DFT results

CSi₁₃ in Imm2, neutral Si vacancy (site 4 of 7), 28-atom host supercell by r²SCAN (remark: doubtful: the moment doesn't fit the electron count, so bands are partly filled on this k-mesh) => net spin moment of the cell 0.999 μB, largest spin moment on one atom 0.156 μB
SiO2 in I-42d, Li substituting for Si, 25% Li by r²SCAN => net spin moment of the cell 3 μB, largest spin moment on one atom 0.617 μB
Cl₃FK₂V in Immm, Se replacing Cl (next to 1 V), 1 in every 15 substituted by r²SCAN (remark: not the ground state) => net spin moment of the cell 14 μB, largest spin moment on one atom 2.362 μB
Ga3AsSb2 in Pmm2, neutral Sb vacancy (site 2 of 3), 24-atom cell by HSE (remark: doubtful) => net spin moment of the cell 0.500 μB, largest spin moment on one atom 0.074 μB
C₄HgMnN₄S₄ in P1, neutral C on the N site, 28-atom host supercell by r²SCAN => net spin moment of the cell 9 μB, largest spin moment on one atom 4.123 μB
CrVO4-type aluminum phosphate, neutral P vacancy, 48-atom host supercell by AM05 => net spin moment of the cell 5 μB, largest spin moment on one atom 1.102 μB
glaserite-type K₃O₈ScV₂, neutral O vacancy (2-fold site), 42-atom host supercell by r2SCAN+rVV10 => net spin moment of the cell 2 μB, largest spin moment on one atom 1.135 μB
CClLa₂N₃ in Cmmm, Te replacing Cl, 1 in every 4 substituted by N12 (remark: doubtful) => net spin moment of the cell 0.346 μB, largest spin moment on one atom 0.083 μB